Simulation summary

LuSc2F9 in Cmmm was studied in PBEsol, where its E_f equals -3.98 eV per atom.